Simulation summary

crystal & case & method & remark & isotropic part of the ²⁹Si hyperfine tensor [MHz] & ²⁹Si dipolar hyperfine coupling T (A∥ = a$_{iso}$ + 2T) [MHz] \\
\hline
diamond cubic silicon & ($\mathrm{In_{Si}}$ + $\mathrm{In_{Si}}$) complex, charge -1, spin 1/2, about D3d symmetry, nucleus: Si with 4 Si at 2.34 to 2.36 Å, 7.55 Å from the atom with the most spin, mean of 6 alike & DFT-HSE06 & the isotropic part lacks core polarization & -3.88 & -0.92 \\